First-principles data

[PW91] Al2O6ScY (P-3m1): calculated VBM–CBM gap = 3.87 eV
[DFT (LDA)] Cd4PbTe5 (C2/m): calculated VBM–CBM gap = 0.00 eV